Computed values

Within HSE06 on r2SCAN+rVV10 geometries, wurtzite-type GaN with indium substituted on 16.7% of the cation sites ((0001) film with ε_xx = ε_yy = +1% in the film plane, one Ga40In8N48 SQS supercell, all dipoles reversed together via the layered hexagonal structure) (remark: not checked against measurements) is found to have a switching barrier E_b of 506.8 meV per formula unit.
the aqueous equilibrium [Hf(OH)4(H2O)2] + H3P2O7⁻ + H⁺ ⇌ [Hf(H2P2O7)(OH)2(H2O)4] (ligand, in any protonation state: pyrophosphate) was studied in PBE0-D3(BJ)/SMD//B3LYP-D4 with no outer waters and a literature proton hydration energy (remark: not checked against measurements, and ωB97M-V/SMD's mean absolute error on binding constants is 9.3 log units), where its log K at 25 °C equals 18.5.
An O atom (neighbours Ga at 1.90 Å (which has 4 O), In at 2.18 Å (5 O), In at 2.27 Å (6 O), In at 2.27 Å (5 O)) in InGaZnO4 quenched into the amorphous state at 3 K ps⁻¹ (defect-free, melt-quenched sample 3, broadened by 1 eV, energy scale aligned to the experimental peak of ZnO) was studied in r2SCAN with a full core hole (remark: such values missed their lab check; a learned potential made the glass), where its O K-edge absorption onset at a cross section of 0.25 Mb equals 532.26 eV, its center of mass of the O K-edge XAS spectrum between 528 and 548 eV equals 538.46 eV, its O K-edge XAS peak position (1st of 3 peaks) equals 533.8 eV, its energy of the 2nd of 3 maxima in the oxygen K-edge X-ray absorption spectrum equals 538.3 eV and its E_peak (O K-edge absorption, peak 3 of 3) equals 543.3 eV.
the fourth intermediate in the aqueous cleavage of the Si-N bond of Si(NHSiH3)2(NH2)-NHSiH3 (a cluster model of silicon nitride) by acid hydrolysis with H3O⁺ (3 further explicit waters, etchant at 1 mol/L, associative path; at this point: adduct) was studied in B3LYP-D4/C-PCM, where its Si–N distance to the leaving group equals 2.036 Å, its length of the new Si-O bond equals 1.656 Å and its angle between the newly bound group and the leaving group at the reaction center equals 90 degrees.
An ordered monolayer of the carboxylic acid C13H23F3O2 (R-COOH → RCOO* + H*, R = 12,12,12-trifluorododecyl, H* on a surface anion) on clean wz-ZnO(10-10) surface (Γ = 2.39 molecules nm⁻², 2/cell) was studied in rev-vdW-DF2, where its no. of gauche bonds in tails equals 0 per cell, its average number of bonds anchoring the adsorbate to the surface equals 2 per molecule and its average O–Zn bond length (molecule–surface) equals 2.01 Å.
monoclinic (P21/c) Hf0.5Zr0.5O2 with La on 3.12% of the cation sites and P on 3.12% of the cation sites (stress-free, one quasi-random Hf15Zr15LaPO64 cell) was studied in HSE06 on r2SCAN+rVV10 geometries (remark: not checked against measurements), where its HOMO energy relative to the polar Pca2_1 phase, anion-aligned equals -0.03 eV and its conduction band minimum relative to that of the polar Pca21 phase (aligned at the anions) equals -0.04 eV.
A C atom (in C8H19N2OW; bonded to N and 3 C; one of 2 alike) of the adsorbed product of the step O-W(NtBu)2(NMe2)* + H2O → O-W(NtBu)2(OH)* + HNMe2 (earlier: W(NtBu)2(NMe2)2 binds at O-H and loses NMe2 as HNMe2) on hydroxylated m-HfO2(-111) slab with 2.3 singly coordinated and 2.3 bridge-bonded OH groups per nm² of surface (adsorption density 0.76 nm⁻²) was studied in r2SCAN on r2SCAN+rVV10 geometries (remark: the product may have lower forms), where its initial-state Bader charge of C (no core hole) equals 0.39 e, its Bader charge on C in the core-hole state, including the charge of the hole equals -0.68 e, its Bader electron gain ΔN of the adsorbate in response to core ionization (overestimates the transferred charge) equals 0.18 and its spread of initial-state C 1s binding-energy shifts over like sites (maximum minus minimum) equals 0.31 eV.
The recoil ejection of Br from the surface of initially clean Cu(110) surface with Br at a coverage of 8.4 × 10¹⁴ cm⁻² (individual trajectory of bromine recoiling perpendicularly outward from the very top of the slab, initial kinetic energy 3.423 eV, 2 Br–Cu bonds to the surface, 0 K, 0.72 nm² cell) was studied in r2SCAN molecular dynamics (remark: may be off, as the trajectory didn't conserve energy well), where its potential energy change ΔV at 21.04 fs along the trajectory equals 0.47 eV, its potential energy change ΔV at 38.76 fs along the trajectory equals 0.99 eV, its potential energy change ΔV at 63.13 fs along the trajectory equals 1.55 eV, its potential energy change ΔV at 86.88 fs along the trajectory equals 1.98 eV, its potential energy change ΔV at 120.6 fs along the trajectory equals 2.38 eV and its potential energy change ΔV at 156.47 fs along the trajectory equals 2.59 eV.
Within HSE06, the P_Si–B_Si complex in Si2N2O [Cmc21, no. 36] (charge -1, spin 1/2, about C1 symmetry, nucleus: O with 1 Si at 1.63 Å and 1 P at 1.65 Å, 1.65 Å from the atom with the most spin) (remark: this charge is never the stable one) is found to have a PAW-sphere p spin population of the atom of 0.065 electrons.
Within harmonic transition-state theory on rev-vdW-DF2, the reaction cyclo[C(CH2CH3)CH2CH2CHCH]* → EtCpH* + H* on Al/Ru-terminated RuAl(110) (EtCpH: 1-ethylcyclopentadiene) (remark: this method missed its lab check on barriers) is found to have a log10 k_fwd (s⁻¹) at 200 °C of 11.5, a log10 k_fwd (s⁻¹) at 300 °C of 11.8, a log10 k_fwd (s⁻¹) at 400 °C of 12.0 and a log10 of the reverse reaction rate per site in s⁻¹ at unit coverages and 300 °C of 7.2.
the reaction MoH2Cp2* → MoH2(Cp)* + (Cp)* on Si-terminated tetragonal MoSi2(112) precovered with 6.1 Cl per nm² (slab cell with a surface area of 1.65 nm²) was studied in r2SCAN+rVV10//rev-vdW-DF2 (remark: the same calculation in rev-vdW-DF2 missed its lab check on clean surfaces' barriers; the surface itself rearranges; the layer rearranges into a higher form than its reference, and a lower one may exist; the search may have missed a lower arrangement of the layer; may include a further rebuilding of the surface; DFT didn't follow the whole path; it binds differently on the clean surface; the clean surface's value is doubtful), where its ΔΔE_TS (covered − clean, each vs. gas phase) equals 1.95 eV.
Within LC-ωPBE-D3(BJ)/SMD//B3LYP-D4, the aqueous cleavage of the B-O bond of B(OH)2-OSi(OH)3 (a cluster model of borosilicate glass) by water (no further explicit waters, etchant at 1 mol/L, direct path with no adduct) (remark: this method missed its lab check; the change with temperature is unreliable) is found to have a log₁₀(k_TST/s⁻¹) per bond (pure H₂O, 80 °C) of -9.3 and a log₁₀(k_TST/s⁻¹) per bond (pure H₂O, 160 °C) of -6.2.
Bi_Ga in zinc-blende GaAs (net spin moment: 0 μB for charge +2, 1 μB for charge +1) was studied in DD-r2SCAN (remark: such values missed their lab check), where its vertical emission energy for radiative electron capture at charge state +2 equals 0.96 eV, its vertical electron photoionization energy of the defect in charge state +1 equals 1.21 eV, its vertical emission energy for recombination of a valence band hole with the defect in charge state +1 equals 0.13 eV and its vertical photoionization energy for hole emission from charge state +2 equals 0.39 eV.
CO on the SrO-terminated, hydroxylated tetragonal SrTiO3(001) surface (3.3 nm⁻² OH bridging two Sr atoms, 3.3 nm⁻² lattice OH) (molecularly adsorbed at 0.83 per nm²) was studied in r2SCAN+rVV10 (remark: the real surface's reconstruction is left out; the surface is metastable, as it has a lower form; a bond of the surface opens), where its q_ads (Bader, net) equals -0.26 e and its adsorption-induced vacuum level shift equals 0.72 eV.
Within DD-PBE0 on HSE06 geometries, the Mg_Si–B_Si complex in beta-Si3N4 [P63/m, no. 176] (charge -2, spin 1/2, about Cs symmetry, nucleus: Si with 4 N at 1.72 to 1.74 Å, 1.74 Å from the atom with the most spin) (remark: the isotropic part lacks core polarization) is found to have a Fermi-contact hyperfine coupling a for silicon-29 of 31.8 MHz and a ²⁹Si anisotropic HFCC A_aniso (A∥ = A_iso + 2A_aniso) of -0.90 MHz.
Within ωB97X-D3(BJ), the transition state of the gas-phase ligand exchange Pt(acac)2 + SiH(CH3)3 → PtH(acac) + Si(CH3)3(OC(CH3)(CHC(CH3)(O))) (singlet path, step 1 of 2; acac: acetylacetonate) is found to have an absolute value of the imaginary frequency of 132 cm⁻¹, a Pt–Si bond length (additional bond between the reactants) of 3.22 Å, a MBO of the extra Pt–Si bond between the two reactants of 0.14 and a Hirshfeld charge of the first reactant fragment of -0.04 e.
the aqueous oxidation of the Si-C bond of Si(OH)F2-CH3 (a cluster model of a low-k organosilicate) by peracetic acid (3 further explicit waters, etchant at 1 mol/L, multistep oxidation) was studied in ωB97M-V/SMD//B3LYP-D4 (remark: this method missed its lab check; probably too high, as this functional overestimates saddles with a long O-O bond), where its ΔG‡ at 25 °C (maximum rise in G from the reactants or any prior minimum) equals 134.3 kJ mol⁻¹, its lg(k/s⁻¹) per bond from Eyring theory at 25 °C and c(etchant) = 1 mol/L equals -10.7 and its Eyring log(k_2/M⁻¹ s⁻¹) per bond at 25 °C and infinite dilution equals -10.7.
Within ωB97X-D3(BJ), the gas-phase protolysis Ir(cod)Cp + CH3OH → Ir(CH3O)(cod) + CpH (cod: 1,5-cyclooctadiene) is found to have a reaction entropy ΔS_r (298 K, 1 bar) of 20.8 J/(mol K) and a ΔZPVE from reactants to products of -4.1 kJ mol⁻¹.
the aqueous conversion of [VO(C2HO4)(C2H2O4)(OH)(H2O)2]⁺ (distorted octahedral, singlet, ligand bound by 2 carboxyl O, protonated at carboxyl O ×3) to [VO(C2HO4)(C2H2O4)(OH)(H2O)]⁺ (octahedral, singlet, ligand bound by 3 carboxyl O, protonated at carboxyl O ×3) (balanced by liquid water; ligand, in any protonation state: oxalate) was studied in PBE0-D3(BJ)/SMD//B3LYP-D4 with no outer waters (remark: not checked against measurements), where its change in standard Gibbs free energy at 25 °C equals -0.6 kJ mol⁻¹.
Cu_In in cubic InP [F-43m, no. 216] was studied in HSE06 (remark: this method missed its lab check on levels), where its PL FWHM (300 K, electron capture, initial charge -1) equals 0.21 eV.
A C atom (bonded to 3 H, and to Al of the surface) of intact adsorbed InMe3 on pristine surface of amorphous Al2O3 (adsorption density 0.90 nm⁻²) was studied in r2SCAN on r2SCAN+rVV10 geometries (remark: one small patch, and a learned potential made the glass; partly dissociated, with a bond stretched by over 18%; at best metastable, as a reacted form is lower), where its initial-state Bader charge of C (no core hole) equals -0.68 e, its Bader charge on C in the core-hole state, including the charge of the hole equals -1.37 e and its Bader electron gain ΔN of the adsorbate in response to core ionization (overestimates the transferred charge) equals 0.14.
Ta_Al in wurtzite AlN [P63mc, no. 186] (charge 0, spin 1, about C3v symmetry, nucleus: Ta with 5 N at 2.04 to 2.65 Å, part of the defect and with the most spin) was studied in DD-PBE0 on HSE06 geometries, where its integrated spin magnetization in the atom's Voronoi volume equals 1.289 electrons.
Within DD-PBE0 on HSE06 geometries, the Mn_Ga–Cd_Ga complex in wurtzite GaN (charge 0, spin 3/2, about Cs symmetry, nucleus: Mn with 4 N at 1.79 to 1.94 Å, part of the defect and with the most spin) is found to have an integrated spin magnetization in the atom's Voronoi volume of 2.972 electrons.
a Pca2_1 Hf0.5Zr0.5O2 (100) slab in vacuum (6 cation layers) (polar axis c, Hf and Zr in alternate planes, 1×2 cell, bare, doped with 1 Ce for Hf per 51 Å² cell, dopants in the middle layers) was studied in one-shot HSE06 on r2SCAN+rVV10 orbitals and geometries (remark: not checked against measurements), where its E_sol(Ce) per Ce, fluorite CeO2 absorbed, monoclinic HfO2 expelled equals 0.501 eV per Ce.
Within HSE06, the N_O–Ca_Ga complex in monoclinic Ga2O3 (charge +3, spin 1/2, on the O site with 3 Ga at a mean 1.91 Å and the Ga site with 6 O at a mean 2.00 Å, about C1 symmetry, nucleus: Ca with 5 O at 2.13 to 2.33 Å, part of the defect, 3.39 Å from the atom with the most spin) (remark: the isotropic part lacks core polarization) is found to have an A_iso(⁴³Ca) of -0.24 MHz and an anisotropic ⁴³Ca hyperfine constant b (A∥ = a + 2b) of -0.22 MHz.
Within RPBE//rev-vdW-DF2, the reaction Hf(CH3O)(MeCp)2(CH3)* + H* → Hf(CH3O)(MeCp)(CH3)* + MeCpH* on Si-terminated HfSi(210) (axes b < c < a) (MeCpH: 1-methylcyclopentadiene) (remark: this method puts whole depositions too far uphill) is found to have an energy change of the surface reaction, each species adsorbed on its own of -0.39 eV.
The Y_Zr–C_O complex in monoclinic ZrO2 [P21/c, no. 14] (charge +3, at a 3-fold site of O, C1 symmetry, local vibrational mode: the 2nd highest of 3, mainly a stretch of O-C) was studied in r2SCAN (remark: its lab check passed, but had no case like this), where its wave number within the harmonic approximation equals 1174 cm⁻¹, its harmonic frequency with ¹³C substituted for ¹²C at the defect C atom equals 1144 cm⁻¹ and its harmonic wavenumber after ¹⁶O → ¹⁸O isotopic substitution of one oxygen atom 1.32 Å from the defect's carbon equals 1156 cm⁻¹.
Within HSE06 on r2SCAN+rVV10 geometries, a one-monolayer-thick NbOI2 nanosheet adopting the NbOI2 structure type (at +2% strain along the halogen-bridged axis with the other axis held, uniform polarization reversal at fixed lattice) (remark: not checked against measurements; not at this method's own saddle) is found to have a ferroelectric switching barrier of 28.96 meV per 8-atom cell.
Within HSE06 on r2SCAN geometries, a Zn atom (bonded to 4 O; 3.15 Å from the defect) at an O vacancy (charge +2; the missing O was bonded to 2 In, 1 Ga and 1 Zn; nearest metals Zn at 2.3 Å, In at 2.5 Å, In at 2.7 Å, Ga at 2.9 Å and In at 3.1 Å) in amorphous In-Ga-Zn oxide (In:Ga:Zn = 3:1:1) (remark: such values missed their lab check; a learned potential made the glass) is found to have a zinc-67 quadrupolar coupling C_Q of 16.8 MHz.
Within PBEsol on r2SCAN geometries, Bi migration by the vacancy mechanism in TiC [Fm-3m] (on C's site, paired with a vacancy of C) (remark: the same calculation in r2SCAN missed its lab check) is found to have an activation energy for diffusion with a frozen-in vacancy concentration of 2.99 eV.
Within LAK on r2SCAN geometries, an O atom (bonded to 3 Ga; 2.78 Å from the defect) at an O vacancy holding one H (charge -1; as H on metal; the missing O was bonded to 1 In and 2 Ga; nearest metals Ga at 1.7 Å, In at 1.9 Å, Ga at 2.1 Å, Ga at 3.1 Å and Ga at 3.6 Å) in amorphous In-Ga oxide (In:Ga = 1:5) (remark: such values missed their lab check; a learned potential made the glass; metals trap two of the electrons, and in HSE06 such forms are almost never as stable as charge +1) is found to have a ¹⁷O NMR quadrupolar coupling parameter C_Q of 4.27 MHz.
H3PO4 attack on a Hf(OH)2F-OHf(OH)3 cluster representing HfO2 with Hf–O bond rupture in aqueous medium (3 extra explicit H2O, [etchant] = 1 M, incoming ligand coordinates to the metal first) was studied in ωB97M-V/SMD//B3LYP-D4 (remark: this method missed its lab check; includes the metal's uptake of water; the metal may hold too few waters; forms with a further bridge, which can be much lower, were left out), where its electronic energy of TS2 (H transfer) relative to the separated reactants equals -221.1 kJ mol⁻¹, its electronic energy, with respect to the isolated reactants, of the second intermediate with the bond unbroken and a new group other than H2O bound to the metal centre equals -247.0 kJ mol⁻¹ and its electronic energy of TS3 (Hf-O bond cleavage) relative to the separated reactants equals -193.8 kJ mol⁻¹.